Calculated properties

intermetallic V4Mo3 in R-3, No. 148 by r2SCAN, from the Fermi surface => direction-averaged plasma frequency 5.13 eV